Computed values

Formula & Symmetry & System & Theory & Remark & Defect formation enthalpy ΔH$_f$ [eV] \\
\hline
Ge7Si & P3m1 & neutral Ge vacancy (site 4 of 7), 32-atom cell, Si-rich & RPBE & - & 2.17 \\
zinc-blende GaAs & F-43m & neutral As interstitial, 32-atom cell, As-rich & LDA & doubtful: it includes the strain energy of another functional's geometry & 3.08 \\
In$_4$PAs$_2$Sb & P3m1, #156 & neutral As-on-Sb antisite defect, 32-atom cell, from the pure elements & PBEsol & - & -0.39 \\
θ-Al2O3 & C2/m & neutral O interstitial, 30-atom cell, O-rich & LDA & doubtful: it includes the strain energy of another functional's geometry & 1.58 \\
ordered Ga$_{0.4}$Al$_{0.6}$P & Cm, #8 & neutral P vacancy (site 4 of 5), 30-atom cell, from the pure elements & PBEsol & - & 3.98 \\
HfZr$_3$TiN$_5$ & R3m, #160 & neutral N vacancy (site 2 of 5), 40-atom cell, from the pure elements & PET-MAD-S 1.6 (machine-learned potential) & - & 3.15 \\
PtSeTe & P3m1, #156 & neutral Te-on-Pt antisite defect, 27-atom cell, from the pure elements & PBE & - & 1.66 \\
Bi4SeTe5 & - & neutral Bi vacancy (next to 2 Se and 4 Te) in a sheet, 20-atom cell, from the pure elements & PET-OMat-S (machine-learned potential) & doubtful: the cell, or its vacuum, may be too small for this result & 1.57 \\
ordered Sn$_{0.75}$Ge$_{0.25}$O$_2$ & C2/m, #12 & neutral Ge-on-Sn antisite defect (site 1 of 2), 36-atom cell, from the pure elements & MACE-MPA-0 (machine-learned potential) & - & 0.39 \\
ordered In$_{0.8}$Ga$_{0.2}$P & Cm, #8 & neutral Ga-on-P antisite defect (site 2 of 5), 30-atom cell, from the pure elements & PET-OMat-S+D3(BJ) (machine-learned potential) & - & 2.10 \\
ZrW$_2$ & Fd$\bar{3}$m, #227 & neutral Zr vacancy, 24-atom cell, W-rich & MACE-MPA-0 (machine-learned potential) & - & 4.83 \\
RuNiGeSi & P2$_1$, #4 & neutral Si-on-Ru antisite defect, 32-atom cell, from the pure elements & r²SCAN & - & 3.63 \\
In$_3$GaPAs$_3$ & R3m, #160 & neutral As-on-P antisite defect, 32-atom cell, from the pure elements & r²SCAN & doubtful: it includes the strain energy of another functional's geometry & -0.26 \\
MnFeCoGa & F$\bar{4}$3m, #216 & neutral Fe-on-Co antisite defect, 32-atom cell, from the pure elements & PBEsol & doubtful & 0.16 \\
BiSbTe$_3$ & - & neutral Bi vacancy in a sheet, 20-atom cell, from the pure elements & PW91 & doubtful: it includes the strain energy of another functional's geometry & 1.90 \\
ordered SnS$_{1.5}$Se$_{0.5}$ & P3m1, #156 & neutral Sn interstitial, 24-atom cell, from the pure elements & PET-OMat-S+D3(BJ) (machine-learned potential) & - & 0.28 \\
CdO & Fm-3m & neutral O vacancy, 32-atom cell, O-rich & PBE & - & 2.52 \\
wurtzite MgO & P6$_3$mc, #186 & neutral O vacancy, 36-atom cell, Mg-rich & MACE-MPA-0 (machine-learned potential) & - & 1.10 \\
AgP$_2$ & P2$_1$/c, #14 & neutral P vacancy (5-fold site), 24-atom cell, P-rich & PET-OMat-S (machine-learned potential) & - & 1.34 \\
Ti4GeSi7 & C2 & neutral Ge-on-Ti antisite (site 1 of 3), 24-atom cell, from the pure elements & PBE & doubtful: it includes the strain energy of another functional's geometry & 4.46 \\
ordered WSe$_{1.5}$Te$_{0.5}$ & Cm, #8 & neutral Te-on-W antisite defect (site 2 of 3), 24-atom cell, from the pure elements & rVV10 & - & 3.78 \\
AuZn & P6$_3$/mmc, #194 & neutral Zn vacancy, 32-atom cell, Au-rich & PET-OMAD-S (machine-learned potential) & - & 0.82 \\
In$_2$GeSiO$_7$ & Cm, #8 & neutral In interstitial, 33-atom cell, from the pure elements & LAK & doubtful: it includes the strain energy of another functional's geometry & 4.51 \\
HfSSe & P3m1, #156 & neutral S vacancy, under +1.5% of biaxial strain in the (0001) plane, 27-atom cell, from the pure elements & r²SCAN+D3(BJ)+SOC & doubtful: it includes the strain energy of another functional's geometry & 4.60 \\